Computed values

We ran rev-vdW-DF2 on the band of the symmetric Si-C stretch of CH3 bonded to Si (mixed with the bend of NH bonded to two Si; one mode per cell) at the reacting site after the step N-H* + SiMe3(NMe2) → N-SiMe3* + HNMe2 on Si(100)-2×1 saturated with one NH₂ and one H per dimer (NH₂ groups aligned on one side of the row) (simulation cell of 1.2 nm²) (remark: the product may have lower forms) and found that its mean length of the bonds involved in the stretch is 1.883 Å.
We ran RPBE//rev-vdW-DF2 on CH₃CH₂C on (131)-oriented C54 TiSi₂ with a mixed Si/Ti terminating layer (crystal axes chosen so that a < b < c) (remark: the same calculation in rev-vdW-DF2 missed its lab check) and found that its formation energy relative to CH₄(g) and H₂(g) is 2.93 eV.
We ran binary-encounter-Bethe (BEB) theory on Hartree-Fock orbitals with an ωB97M-V threshold on gaseous SiH3(Me-amd) (name: (N,N'-dimethylacetamidinato)silane) (remark: not checked against measurements) and found that its electron-impact TICS at 70 eV is 18.0 Å², its electron-impact TICS at 100 eV is 17.5 Å², its electron-impact TICS at 200 eV is 13.9 Å², its electron-impact TICS at 500 eV is 8.10 Å² and its electron-impact TICS at 1000 eV is 4.90 Å².
When a C atom (bonded to H and 2 C) of intact adsorbed acetylacetone (enol) on 0.5 ML O(3-fold hollow)/Mo(110)-(2×1) (coverage = 0.89/nm2) is calculated with PBEsol ΔSCF on r²SCAN+rVV10 geometries (remark: its lab check passed, but had no case like this; at best metastable, as a reacted form is lower), the C 1s core-electron binding energy (CEBE) from EF on a scale anchored to one measured line is 284.34 eV.
When an O atom (bonded to 2 Ga and 1 Zn; 2.90 Å from the defect) at an O vacancy holding two H (charge 0; as two H on metals; the missing O was bonded to 1 Ga and 3 Zn; nearest metals Zn at 1.7 Å, Zn at 1.9 Å, Zn at 2.5 Å, Ga at 3.1 Å and In at 3.4 Å) in amorphous InGaZnO₄ (a-InGaZnO₄) is calculated with HSE06 on r²SCAN geometries (remark: such values missed their lab check; a learned potential made the glass; the sign means little, as η is near 1), the C_Q(¹⁷O) is 4.94 MHz.
When methoxo(methyl)bis(methylcyclopentadienyl)hafnium adsorbed on amorphous SiO2 with 4.1 OH per nm² (1.45 nm² cell, gas at 10 Pa) is calculated with transition-state theory on HSE06-D3(BJ)//r²SCAN+rVV10 (remark: not checked against measurements; one patch of a glass that a learned potential made; the reference surface relaxed to a lower form; the slab has a lower form), the log10 of the equilibrium fractional coverage by the intact molecule at 250 °C, ignoring reactions is -0.5.
When an O atom (bonded to 1 In, 1 Ga and 1 Zn at 1.82 to 2.19 Å) in amorphous oxide with a metal composition of In:Ga:Zn = 1:1:4 (pristine, quenched model 2) is calculated with LAK on r²SCAN geometries (remark: such values missed their lab check; a learned potential made the glass; the sign means little, as η is near 1), the C_Q(¹⁷O) is -4.55 MHz.
We ran transition-state theory on CCSD(T)//PBE0-D3(BJ) on the gas-phase reaction ZnH(NHtBu) → ZnH(NH2) + Me2C=CH2 (remark: not checked against measurements) and found that its common logarithm of the unimolecular rate coefficient in the high-pressure limit (s⁻¹), 200 °C is -17.3, its common logarithm of the unimolecular rate coefficient in the high-pressure limit (s⁻¹), 300 °C is -11.9 and its common logarithm of the unimolecular rate coefficient in the high-pressure limit (s⁻¹), 400 °C is -8.1.
When (1-ethyl-1,4-cyclohexadiene)(ethylbenzene)ruthenium adsorbed on Cu2O(100) with 5.6 bridging OH per nm² (a model of copper's native oxide) (1.43 nm² cell, gas at 10 Pa) is calculated with transition-state theory on rev-vdW-DF2//r²SCAN+rVV10 (remark: not checked against measurements; crowded by its periodic images), the log10 of the equilibrium fractional coverage by the intact molecule at 250 °C, ignoring reactions is -6.8.
When the gas-phase dissociative ionization e⁻ + SiF2(OSiMe3) → SiF2⁺ + OSiMe3 + 2 e⁻ is calculated with PBE0-D3(BJ)//ωB97X-D3(BJ) (remark: not checked against measurements), the reaction threshold energy from thermochemistry at 0 K is 14.34 eV.
We ran HSE06 on r²SCAN geometries on GaAs (F-43m) with 6.25% of the As atoms replaced by Se (1.4×10²¹ cm⁻³) (periodically doped with neutral impurities, r2SCAN cell parameters from before doping, excluding SOC) (remark: this method missed its lab check; the sampled k-points may miss some valleys) and found that its electron Drude effective mass is 0.239 m₀ and its unscreened plasma frequency is 2.81 eV.
We ran HISS on an N dangling bond (backed by two Si) with added H near the interface of SiO2 on Si3N4 (at a depth of 6.6 Å in amorphous Si₃N₄ from interface 2) (remark: one site in one model; the glass itself may hold the carrier; a lower structure may be missing; the same calculation in HSE06 missed its lab check) and found that its (+2/+1) charge transition level above the VBM of amorphous Si₃N₄ is 0.30 eV and its (+1/0) charge transition level above the VBM of amorphous Si₃N₄ is 0.36 eV.
We ran LAK on r²SCAN geometries on an O atom (bonded to 2 In and 1 Ga; 3.53 Å from the defect) at interstitial H (charge -1; as H on metal; nearest metals In at 1.8 Å, In at 2.1 Å, In at 3.1 Å, In at 3.5 Å and In at 3.7 Å) in amorphous In-Ga oxide (In:Ga = 3:1) (remark: such values missed their lab check; a learned potential made the glass; usually not the lowest form at this charge) and found that its C_Q(¹⁷O) is 4.72 MHz.
We ran r²SCAN on heavily Zn-doped GaN (P6₃mc) at a doping level of 6.1×10²⁰ cm⁻³ (1.39% of Ga replaced) (periodically doped with neutral impurities, r2SCAN cell parameters from before doping, excluding SOC) (remark: not checked against measurements) and found that its number of valence-band holes per acceptor is 1.
We ran HSE06 on the CH-on-Te defect in unsupported monolayer GaTe (remark: the defect holds the carrier little better than the perfect sheet does; such values missed their lab check) and found that its (+/0) thermodynamic transition level above the valence band edge is -0.17 eV, its (+/0) thermodynamic transition level below the conduction band edge is 2.34 eV and its position of the +1/0 defect transition level relative to E_vac is -5.89 eV.
When a Ga atom (bonded to 5 O at 1.91 to 1.99 Å) in amorphous Ga₂O₃ (a-Ga₂O₃) (pristine, quenched model 2) is calculated with HSE06 on r²SCAN geometries (remark: such values missed their lab check; a learned potential made the glass), the ⁷¹Ga C_Q is 17.0 MHz.
We ran r²SCAN ΔSCF on r²SCAN+rVV10 geometries on a C atom (bonded to 2 H, N and C; C-N 1.45 Å, C-C 1.53 Å) of intact adsorbed Hf(NEtMe)4 on clean Ru(0001) (coverage = 0.63/nm2) (remark: not checked against measurements) and found that its initial-state part of the C 1s shift (relative to C bonded to 2 H, N and C in gaseous Hf(NEtMe)4, after adding the adsorbate-free surface's work function) is 1.72 eV.
We ran BEEF-vdW on rescaled rev-vdW-DF2 geometries on the Si-terminated TaSi₂(101̄2) surface with one Si atom at 1.9 Å depth replaced by Ga (remark: the same calculation in rev-vdW-DF2 missed its lab check on pure metals) and found that its substitution energy of Ga for Si (Ga referenced to gas-phase GaH₃ minus 3/2 H₂, Si to solid Si) is -0.52 eV and its E_seg (vs. equivalent site 4.2 Å deep, negative when this site is preferred) is 0.23 eV.
We ran r²SCAN on a free-standing 1.12 nm thick (111) film of Ru-Al compound RuAl (Pm3̄m, cubic) (ordered array of 6.5 nitrogen adatoms per nm² on the upper face of 13 atomic layers ending in aluminum on both sides) (remark: the adsorbed layer is unstable against desorbing as molecules) and found that its optimized spacing between layers 1 and 2, counted from the top surface is 0.921 Å, its optimized spacing between layers 2 and 3, counted from the top surface is 0.772 Å and its optimized spacing between layers 3 and 4, counted from the top surface is 0.812 Å.
We ran LAK on the Zr-Zn compound Zr₂Zn (I4/mmm, tetragonal) (r2SCAN-relaxed structure) (remark: the lattice has imaginary phonons at 295 K in one or more functionals) and found that its average Fermi velocity is 4.30 ×10⁵ m/s.
We ran PBE0-D3(BJ)//ωB97X-D3(BJ) on the gas-phase ion-pair dissociation e⁻ + MoOCl₃ → MoOCl₂⁺ + Cl⁻ + e⁻ (remark: not checked against measurements) and found that its reaction threshold energy from thermochemistry at 0 K is 9.03 eV.
We ran TASK on r²SCAN+rVV10 geometries on As-doped 2H-MoSe₂ (P63/mmc) with 1% of Se sites substituted (3.2×10²⁰ cm⁻³) (bulk layered host at its undoped r2SCAN+rVV10 lattice constants, regularly spaced neutral dopants, without spin-orbit effects) (remark: not checked against measurements) and found that its energy of the conduction valley at 0.25 of the way from K to H relative to the band edge (undoped host) is 0.032 eV, its change on doping in the energy of the conduction valley at 0.25 of the way from K to H relative to the band edge is -0.002 eV, its depth of the valence valley at K below the valence band edge (undoped host) is 0.330 eV and its change on doping in the depth of the valence valley at K below the valence band edge is -0.022 eV.
When H trapped at a vacancy of Hf in hafnium carbide HfC (Fm3̄m, cubic) (H coordination: 5 Hf, host C off-site, includes vacancy creation, reference states: gaseous H₂ for H, pure element for removed Hf) is calculated with RPBE on rescaled r²SCAN geometries (remark: not checked against measurements), the heat of solution without zero-point correction is 7.28 eV and the E_sol incl. r2SCAN ZPE is 7.30 eV.
We ran RPBE on the Σ3 (110) twist grain boundary in bcc Nb (remark: the same calculation in r2SCAN missed its lab check) and found that its grain-boundary energy, γGB is 0.248 J/m^2.